Simulation summary

Q: What does rev-vdW-DF2 give for Si(nPr)(OMe)3 adsorbed on Ru(0001), with a quarter layer of O in hcp hollows (2×2) (coverage 0.57 per nm², intact) (remark: not checked against measurements)?
A: The adsorption energy, negative when adsorption is favourable is -1.30 eV.

Q: What does RPBE-D3//r2SCAN+rVV10 give for SiMe3(NMe2) adsorbed on bare MgO(100) (coverage 0.71 per nm², intact) (remark: not checked against measurements)?
A: The adsorption energy, negative when adsorption is favourable is -1.15 eV.

Task: estimate the HSE06-D3//r2SCAN+rVV10 result for AlMe2(OiPr) adsorbed on Si0.5Ge0.5(100), with OH on each dimer's Si and H on its Ge, on alternate sides of the row (coverage 0.82 per nm², intact) (remark: not checked against measurements; one random arrangement of the alloy; counts from the monomer, though the vapour can be largely dimers; at best metastable, as a reacted form is lower in r2SCAN+rVV10).
Answer: adsorption energy, negative when adsorption is favourable -1.57 eV

Q: What does RPBE give for H2Se/(2×2)-O/Ir(111) with a quarter monolayer of fcc-site O (coverage 0.98 per nm², intact) (remark: not checked against measurements)?
A: The adsorption energy, negative when adsorption is favourable is -0.70 eV.